The metal atom (of those within 4 Å) whose 1s level changes most at an O vacancy (charge +2) in amorphous InGaZnO4 was studied in HSE06 ΔSCF on r²SCAN geometries (remark: not checked against measurements; a learned potential made the glass; some sites include a lasting rearrangement of the glass), where its scatter (1σ) of the core-level Ga 2p binding-energy shift (over 11 sites where that is Ga) equals 0.43 eV, its scatter (1σ) of the core-level In 3d binding-energy shift (over 21 sites where that is In) equals 0.25 eV and its scatter (1σ) of the core-level Zn 2p binding-energy shift (over 32 sites where that is Zn) equals 0.47 eV.
The nearest metal to an H on metal at interstitial H (charge -1) in amorphous phase of In-Ga-Zn-O with 2:3:1 cation stoichiometry was studied in LAK ΔSCF on r²SCAN geometries (remark: not checked against measurements; a learned potential made the glass; most sites include a lasting rearrangement of the glass; most sites probably have a lower form), where its scatter (1σ) of the core-level Ga 2p binding-energy shift (over 4 sites where that is Ga) equals 0.14 eV.
The metal atom (of those within 4 Å) whose 1s level changes most at an O vacancy (charge +2) in amorphous ternary oxide containing indium and gallium in a mole ratio of 1 to 2 was studied in r²SCAN ΔSCF (remark: not checked against measurements; a learned potential made the glass; some sites include a lasting rearrangement of the glass), where its scatter (1σ) of the core-level Ga 2p binding-energy shift (over 6 sites where that is Ga) equals 0.49 eV.
The nearest metal to an H on metal at interstitial H (charge -1) in amorphous ternary oxide containing gallium and zinc in a mole ratio of 2 to 1 was studied in r²SCAN ΔSCF (remark: not checked against measurements; a learned potential made the glass; most sites include a lasting rearrangement of the glass; most sites probably have a lower form), where its scatter (1σ) of the core-level Ga 2p binding-energy shift (over 4 sites where that is Ga) equals 0.31 eV.
Within r²SCAN ΔSCF, the nearest metal to an H on metal at interstitial H (charge -1) in amorphous phase of In-Ga-Zn-O with 1:2:1 cation stoichiometry (remark: not checked against measurements; a learned potential made the glass; most sites include a lasting rearrangement of the glass; most sites probably have a lower form) is found to have a scatter (1σ) of the core-level Ga 2p binding-energy shift (over 5 sites where that is Ga) of 0.31 eV and a scatter (1σ) of the core-level Zn 2p binding-energy shift (over 8 sites where that is Zn) of 0.26 eV.
The nearest metal to an H on metal at interstitial H (charge -1) in amorphous Ga-Zn oxide (Ga:Zn = 5:1) was studied in r²SCAN ΔSCF (remark: not checked against measurements; a learned potential made the glass; some sites include a lasting rearrangement of the glass; most sites probably have a lower form), where its scatter (1σ) of the core-level Ga 2p binding-energy shift (over 7 sites where that is Ga) equals 0.27 eV.
Within LAK ΔSCF on r²SCAN geometries, a metal with a share of the trapped electrons at an O vacancy holding one H (charge -1; with two electrons trapped on metals) in amorphous ternary oxide containing indium and gallium in a mole ratio of 1 to 5 (remark: not checked against measurements; a learned potential made the glass; some sites include a lasting rearrangement of the glass; most sites are probably less stable than at charge +1) is found to have a scatter (1σ) of the core-level Ga 2p binding-energy shift (over 7 sites where that is Ga) of 0.18 eV.
Within r²SCAN ΔSCF, a metal with a share of the trapped electrons at interstitial H (charge -1; with two electrons trapped on metals) in glassy Ga2O3 (remark: not checked against measurements; a learned potential made the glass; most sites include a lasting rearrangement of the glass; most sites are probably less stable than at charge +1) is found to have a scatter (1σ) of the core-level Ga 2p binding-energy shift (over 29 sites where that is Ga) of 0.28 eV.